Simulation summary

An O atom (bonded to 1 In, 1 Ga and 1 Zn; 3.69 Å from the defect) at an O vacancy (charge 0; the missing O was bonded to 1 In and 2 Ga; nearest metals Ga at 1.9 Å, In at 2.2 Å, Ga at 3.0 Å, In at 3.0 Å and Zn at 3.5 Å) in a-InGaZnO₄ was studied in r²SCAN (remark: not checked against measurements; a learned potential made the glass; includes a lasting rearrangement of the glass; with the core hole its sign may differ), where its ΔE_B(O 1s, initial state) with respect to the pristine-film O average equals -0.15 eV and its initial-state oxygen 1s core-electron binding energy minus that of the same atom without the defect equals -0.11 eV.